compound	system	functional	remark	result
gas-phase reaction Hf(tBu)(NMe2)3 → HfH(NMe2)3 + Me2C=CH2	-	PBE0-D3(BJ)	not checked against measurements	one-step activation enthalpy at 298 K 138.7 kJ mol⁻¹; activation entropy ΔS‡ at T = 298 K and p = 1 bar for a single step -5 J/(mol K)
gas-phase reaction Zr(NMe2)3(O2CH) → ZrH(NMe2)3 + CO2	-	ωB97M-V//PBE0-D3(BJ)	not checked against measurements; the saddle lies below the separated products	one-step activation enthalpy at 298 K 181.6 kJ mol⁻¹; Gibbs activation energy of the one-step reaction at 298 K and 1 bar 182 kJ mol⁻¹; Gibbs activation energy of the one-step reaction at 500 K and 1 bar 182 kJ mol⁻¹; Gibbs activation energy of the one-step reaction at 700 K and 1 bar 182 kJ mol⁻¹
gas-phase reaction AsH2(OiPr) → AsH + iPrOH	-	CCSD(T)//PBE0-D3(BJ)	not checked against measurements; the products need a change of spin	one-step activation enthalpy at 298 K 203.4 kJ mol⁻¹
gas-phase reaction Bi(OtBu)3 + H2O → Bi(OH)(OtBu)2 + tBuOH	-	r²SCAN-D4//PBE0-D3(BJ)	not checked against measurements; the barrier from the reactants' complex may be much higher	enthalpy of activation, ΔH‡, at T = 298 K for a single step, with separated reactants as the zero of enthalpy 6.2 kJ mol⁻¹
gas-phase reaction RuO4 + cyclo[NHSiH2NHSiH2] → RuO3(cyclo[NSiH2NHSiH2])(OH)	second reactant: a molecular model of a silazane ring of two Si; surface modeled: silicon nitride	PW6B95-D3(BJ)//ωB97X-D3(BJ)	not checked against measurements; a structure keeps a stray imaginary mode; spin-contaminated	H(TS) − H(separated reactants) at 298 K on the singlet (S = 0) surface 131.3 kJ mol⁻¹
the gas-phase oxygen transfer MoCp2 + N2O → MoOCp2 + N2	-	PW6B95-D3(BJ)//ωB97X-D3(BJ)	the same calculation in ωB97M-V missed its lab check on activation energies; spin-contaminated	H(TS) − H(separated reactants) at 298 K on the singlet (S = 0) surface -48.5 kJ mol⁻¹
gas-phase reaction Al(CH2CHCH2)I2 → AlI + CH2CHCH2I	-	ωB97M-V//PBE0-D3(BJ)	this method missed its lab check on main-group barriers; the saddle lies below the separated products; a bond opens before this saddle, over an unknown barrier	ΔH‡(298 K), single step 244.3 kJ mol⁻¹
gas-phase reaction SnMe(NMe2)3 → SnHMe(NMe2)2 + MeN=CH2	-	ωB97M(2)//PBE0-D3(BJ)	not checked against measurements	one-step activation enthalpy at 298 K 240.6 kJ mol⁻¹
the gas-phase protolysis WH2Cp2 + N2H4 → WH(NH2NH)Cp2 + H2	-	PBE0-D3(BJ)//ωB97X-D3(BJ)	the same calculation in ωB97M-V missed its lab check on activation energies	H(TS) − H(separated reactants) at 298 K on the singlet (S = 0) surface 243.7 kJ mol⁻¹
gas-phase abstraction Ru(EtCp)(dmpd) + OH → Ru(CH3C(CH2)CHC(CH2)CH2)(EtCp) + H2O	dmpd: 2,4-dimethylpentadienyl	ωB97M-V//ωB97X-D3(BJ)	this method missed its lab check on activation energies; part of the path wasn't followed, so the barrier may be higher	enthalpy of activation at 298 K (doublet pathway, from separated reactants) -17.0 kJ mol⁻¹
the gas-phase reaction Pt(MeCp)HMe2 → Pt(MeCp)Me + CH4	-	CCSD(T)//PBE0-D3(BJ)	not checked against measurements; the saddle lies below the separated products	one-step activation enthalpy at 298 K 72.1 kJ mol⁻¹
gas-phase reaction CoCp(CO) + SiF(OH)(OSiH3)2 → CoH(OSiF(OSiH3)2)Cp(CO)	second reactant: a molecular model of a silanol beside a fluoride; surface modeled: silica	ωB97M-V//ωB97X-D3(BJ)	not checked against measurements	TS enthalpy relative to isolated reactants (triplet surface, T = 298 K) 106.8 kJ mol⁻¹
gas-phase reaction GeI4 + H2S → GeI3(SH) + HI	-	ωB97M(2)//PBE0-D3(BJ)	not checked against measurements; the barrier from the reactants' complex may be much higher	enthalpy of activation, ΔH‡, at T = 298 K for a single step, with separated reactants as the zero of enthalpy 138.9 kJ mol⁻¹
gas-phase reaction CH3CH(CH3)NCHCH3 → CH3CHCH2 + CH3CHNH	-	RPBE//PBE0-D3(BJ)	the same calculation in ωB97M-V missed its lab check on main-group barriers	ΔH‡(298 K), single step 237.3 kJ mol⁻¹
the gas-phase reaction SiH3(NsBu2) + NH3 → SiH3(NH2) + HNsBu2	-	ωB97M(2)//PBE0-D3(BJ)	not checked against measurements; the barrier from the reactants' complex may be much higher	enthalpy of activation, ΔH‡, at T = 298 K for a single step, with separated reactants as the zero of enthalpy 120.2 kJ mol⁻¹
gas-phase reaction AlMe2(NiPr2) → AlHMe2 + iPrN=CMe2	-	CCSD(T)//PBE0-D3(BJ)	not checked against measurements; the saddle lies below the separated products	one-step activation enthalpy at 298 K 134.3 kJ mol⁻¹
gas-phase reaction Ru(dmpd)2 + Si(NH2)4 → Ru(NHSi(NH2)3)(dmpd) + Hdmpd	second reactant: a molecular model of an amino group; surface modeled: silicon nitride; Hdmpd: 2,4-dimethyl-1,3-pentadiene, dmpd: 2,4-dimethylpentadienyl	ωB97M-V//ωB97X-D3(BJ)	not checked against measurements; the saddle lies below the separated products	H(TS) − H(separated reactants) at 298 K on the singlet (S = 0) surface 89.1 kJ mol⁻¹
gas-phase reaction TaCl4(NEtMe) → TaHCl4 + MeN=CHMe	-	ωB97M(2)//PBE0-D3(BJ)	not checked against measurements; the saddle lies below the separated products	one-step activation enthalpy at 298 K 157.1 kJ mol⁻¹
gas-phase reaction Si(OCH3)3(CH2CH2CH3) + Si(NH2)4 → Si(NH2)3(NHSi(OCH3)2(CH2CH2CH3)) + CH3OH	second reactant: a molecular model of an amino group; surface modeled: silicon nitride	PW6B95-D3(BJ)//ωB97X-D3(BJ)	not checked against measurements	H(TS) − H(separated reactants) at 298 K on the singlet (S = 0) surface 103.6 kJ mol⁻¹
the gas-phase reaction Mo(cyclo[CH2CHCHCHCHCHCH])(CO)2 + SiF(OH)(OSiH3)2 → MoH(cyclo[CH2CHCHCHCHCHCH])(OSiF(OSiH3)2)(CO)2	second reactant: a molecular model of a silanol beside a fluoride; surface modeled: silica	ωB97M-V//ωB97X-D3(BJ)	not checked against measurements	H(TS) − H(separated reactants) at 298 K on the singlet (S = 0) surface -12.7 kJ mol⁻¹
gas-phase reaction Si(NEt2)4 + HF → SiF(NEt2)3 + HNEt2	-	ωB97M(2)//PBE0-D3(BJ)	not checked against measurements; the barrier from the reactants' complex may be much higher	enthalpy of activation, ΔH‡, at T = 298 K for a single step, with separated reactants as the zero of enthalpy 43.3 kJ mol⁻¹
gas-phase reaction Hf(NiPr2)4 → Hf(NHiPr)(NiPr2)3 + propene	-	ωB97M-V//PBE0-D3(BJ)	not checked against measurements	one-step activation enthalpy at 298 K 272.9 kJ mol⁻¹; Gibbs activation energy of the one-step reaction at 298 K and 1 bar 276 kJ mol⁻¹; Gibbs activation energy of the one-step reaction at 500 K and 1 bar 278 kJ mol⁻¹; Gibbs activation energy of the one-step reaction at 700 K and 1 bar 280 kJ mol⁻¹
gas-phase ligand exchange SiH3N(CH3)2 + Al(CH3)3 → SiH3CH3 + Al(N(CH3)2)(CH3)2	-	PBE0-D3(BJ)//ωB97X-D3(BJ)	not checked against measurements	H(TS) − H(separated reactants) at 298 K on the singlet (S = 0) surface -2.7 kJ mol⁻¹
gas-phase reaction MoCl5 + SiF(OH)(OSiH3)2 → Mo(OSiF(OSiH3)2)Cl4 + HCl	second reactant: a molecular model of a silanol beside a fluoride; surface modeled: silica	PW6B95-D3(BJ)//ωB97X-D3(BJ)	not checked against measurements	enthalpy of activation at 298 K (doublet pathway, from separated reactants) -3.9 kJ mol⁻¹
gas-phase ligand exchange Rh(acac)3 + AlH3 → RhH(acac)2 + AlH2(acac)	acac: acetylacetonate	ωB97M-V//ωB97X-D3(BJ)	not checked against measurements	H(TS) − H(separated reactants) at 298 K on the singlet (S = 0) surface 34.2 kJ mol⁻¹
gas-phase reaction B(NEt2)3 → B(NHEt)(NEt2)2 + C2H4	-	ωB97M(2)//PBE0-D3(BJ)	not checked against measurements	one-step activation enthalpy at 298 K 294.6 kJ mol⁻¹
gas-phase reaction Sb(NMe2)3 + H2O → Sb(NMe2)2(OH) + HNMe2	-	ωB97M(2)//PBE0-D3(BJ)	not checked against measurements; the barrier from the reactants' complex may be much higher	enthalpy of activation, ΔH‡, at T = 298 K for a single step, with separated reactants as the zero of enthalpy 22.8 kJ mol⁻¹
the gas-phase reaction Ru(Me-amd)3 + H2O → Ru(OH)(Me-amd)2 + HMe-amd	Me-amd: N,N'-dimethylacetamidinato	r²SCAN-D4//PBE0-D3(BJ)	not checked against measurements; the saddle lies below the separated products; the barrier from the reactants' complex may be much higher	enthalpy of activation, ΔH‡, at T = 298 K for a single step, with separated reactants as the zero of enthalpy 15.2 kJ mol⁻¹
gas-phase reaction SiH2(NMe2)2 → Si(NMe2)2 + H2	-	ωB97M-V//PBE0-D3(BJ)	this method missed its lab check	one-step activation enthalpy at 298 K 301.8 kJ mol⁻¹; Gibbs activation energy of the one-step reaction at 298 K and 1 bar 300 kJ mol⁻¹; Gibbs activation energy of the one-step reaction at 500 K and 1 bar 298 kJ mol⁻¹; Gibbs activation energy of the one-step reaction at 700 K and 1 bar 297 kJ mol⁻¹
gas-phase reaction Al(C2H5)2F → AlH(C2H5)F + C2H4	-	rev-vdW-DF2//PBE0-D3(BJ)	the same calculation in ωB97M-V missed its lab check on main-group barriers	ΔH‡(298 K), single step 120.3 kJ mol⁻¹
gas-phase reaction Si(CH3)2(N(CH3)2)2 + SiH(OSiH3)3 → SiH(CH3)2(N(CH3)2) + Si(OSiH3)3(N(CH3)2)	second reactant: a molecular model of a hydride; surface modeled: silica	r²SCAN-D4//ωB97X-D3(BJ)	not checked against measurements	H(TS) − H(separated reactants) at 298 K on the singlet (S = 0) surface 89.7 kJ mol⁻¹
gas-phase reaction La(OiPr)3 + H2O → La(OH)(OiPr)2 + iPrOH	-	r²SCAN-D4//PBE0-D3(BJ)	not checked against measurements; the saddle lies below the separated products; the reactants first form a complex; the barrier from the reactants' complex may be much higher	enthalpy of activation, ΔH‡, at T = 298 K for a single step, with separated reactants as the zero of enthalpy -65.8 kJ mol⁻¹